According to r²SCAN, Ca3Ga4Si2 (C2/m) has a nearest neighbours (Ga–Ga) of 2.41 Å, a nearest neighbours (Ga–Si) of 2.45 Å and a nearest neighbours (Ca–Ga) of 3.08 Å. At the r²SCAN+U+rVV10 level, MgNi2Cl6 (C2/m) shows a nearest neighbours (Ni–Cl) of 2.40 Å and a nearest neighbours (Mg–Cl) of 2.47 Å. According to r²SCAN, LiVFeSi (F-43m) has a nearest neighbours (Li–Si) of 2.42 Å, a nearest neighbours (Li–V) of 2.42 Å and a nearest neighbours (V–Fe) of 2.42 Å. At the r²SCAN+rVV10 level, Li2Tl2USe4 (C2/m) shows a nearest neighbours (Li–Se) of 2.56 Å, a nearest neighbours (U–Se) of 2.82 Å and a nearest neighbours (Tl–Se) of 3.08 Å. According to r²SCAN+rVV10, Sr3Pb3Cu3O8Cl (Pm) has a nearest neighbours (Cu–O) of 1.84 Å, a nearest neighbours (Pb–O) of 2.12 Å, a nearest neighbours (Sr–O) of 2.46 Å and a nearest neighbours (Sr–Cl) of 3.14 Å. According to r²SCAN+rVV10, Na2Sm2PaS6 (C2/m) has a nearest neighbours (Pa–S) of 2.72 Å, a nearest neighbours (Sm–S) of 2.79 Å and a nearest neighbours (Na–S) of 2.91 Å. According to r²SCAN+U, Ag2CoPdF6 (P-1) has a nearest neighbours (Pd–F) of 1.96 Å, a nearest neighbours (Co–F) of 1.99 Å and a nearest neighbours (Ag–F) of 2.34 Å. At the r²SCAN level, Mg4In7Ga (P-1) shows a nearest neighbours (Mg–Ga) of 3.07 Å, a nearest neighbours (In–In) of 3.13 Å and a nearest neighbours (Mg–In) of 3.13 Å. According to r²SCAN, Fe3Co2 (R-3m) has a nearest neighbours (Fe–Co) of 2.43 Å. At the r²SCAN level, La2Cu4Al3Sn (P-4m2) shows a nearest neighbours (Cu–Al) of 2.47 Å, a nearest neighbours (Cu–Sn) of 2.62 Å and a nearest neighbours (La–Cu) of 3.28 Å. At the r²SCAN level, BaAg10Ga2 (Fmmm) shows a nearest neighbours (Ag–Ag) of 2.70 Å, a nearest neighbours (Ga–Ga) of 2.70 Å, a nearest neighbours (Ag–Ga) of 2.73 Å and a nearest neighbours (Ba–Ag) of 3.42 Å. According to r²SCAN, Co4AuGa5 (P4/mmm) has a nearest neighbours (Co–Ga) of 2.46 Å and a nearest neighbours (Au–Ga) of 2.87 Å.